First-principles data

## the gas-phase abstraction Cu(iPr-amd) + OH → Cu(CH3CH(CH3)NC(CH3)NC(CH3)CH3) + H2O, iPr-amd: N,N'-diisopropylacetamidinate
ωB97X-D3(BJ) results
q_Hirshfeld(Cu) in product 1: 0.34 e
newly formed O–H bond distance in product 2: 0.96 Å
O–H Mayer bond order in the second product (new bond): 1.00
Hirshfeld atomic charge of O in the second reaction product: -0.33 e